Calculated properties

r2SCAN+rVV10//rev-vdW-DF2 run on dissociation of adsorbed SiCl2OCH(CH3)2 into adsorbed CH3CH(CH3)O and SiCl2 on Si/Ti-terminated C54-TiSi2(131) (axis setting a < b < c) (remark: the same calculation in rev-vdW-DF2 missed its lab check; the saddle has no imaginary mode on a rigid slab; the barrier may be too low, as DFT didn't follow the whole path) finished: forward barrier Ea,fwd, referenced to the adsorbed reactant = 0.67 eV